Calculated properties

Task: estimate the PBEsol result for Fe5Co4Pd (P4/m) (-2.4% uniaxial strain along [110]) (remark: doubtful).
Answer: strain-induced change in total energy -1.364 meV atom⁻¹

Task: estimate the MACE-MPA-0 (machine-learned potential) result for Zn4CdMgO6 (#8) (+5.4% shear strain between [001] and [010]).
Answer: strain-induced change in total energy 3.753 meV atom⁻¹ and shear stress component 1.721 GPa

Q: What does PBE give for an ultrathin sheet of SnTiSe4 (+3.2% biaxial strain in its plane)?
A: The strain-induced change in total energy is 18.45 meV atom⁻¹ and the average in-plane stress σ_2D (+ tensile, − compressive) is 1.938 N/m.

Task: estimate the PET-MAD-S 1.6 (machine-learned potential) result for MoNbN2 (#8) (-1% biaxial strain in the (001) plane).
Answer: strain-induced change in total energy 4.210 meV atom⁻¹ and average in-plane stress (tensile positive) -6.397 GPa

Q: What does MACE-MPA-0 (machine-learned potential) give for AlInO3 (#8) (-2% biaxial strain in the (001) plane)?
A: The strain-induced change in total energy is 3.345 meV atom⁻¹ and the average in-plane stress (tensile positive) is -2.526 GPa.

Q: What does rSCAN give for an ultrathin sheet of MoSSe (+2% biaxial strain in its plane)?
A: The strain-induced change in total energy is 11.29 meV atom⁻¹ and the average in-plane stress σ_2D (+ tensile, − compressive) is 2.935 N/m.

Task: estimate the PET-MAD-S 1.6 (machine-learned potential) result for AlLuO3 (#161) (-0.8% biaxial strain in the (0001) plane).
Answer: strain-induced change in total energy 1.980 meV atom⁻¹ and average in-plane stress (tensile positive) -3.967 GPa

Task: estimate the PBE result for LaYS3 (P3m1) (+2.4% uniaxial strain along [0001]).
Answer: strain-induced change in total energy 1.511 meV atom⁻¹ and longitudinal stress in uniaxial tension (+) or compression (−) 0.835 GPa

Task: estimate the PET-OMAD-S (machine-learned potential) result for PtCoO2 (R-3m) (-0.75% biaxial strain in the (11-20) plane).
Answer: strain-induced change in total energy 1.982 meV atom⁻¹ and average in-plane stress (tensile positive) -4.200 GPa

Q: What does MACE-MPA-0 (machine-learned potential) give for CoCaSi2O6 (#15) (-2% uniaxial strain along [010])?
A: The strain-induced change in total energy is 1.635 meV atom⁻¹ and the longitudinal stress in uniaxial tension (+) or compression (−) is -2.229 GPa.

Q: What does revPBE give for SnAgCa2 (#38) (+1.2% biaxial strain in the (100) plane)?
A: The strain-induced change in total energy is 1.496 meV atom⁻¹ and the average in-plane stress (tensile positive) is 0.737 GPa.

Q: What does rSCAN give for LaFe3Si2 (P6/mmm) (-1.2% biaxial strain in the (0001) plane) (remark: doubtful)?
A: The strain-induced change in total energy is 3.113 meV atom⁻¹.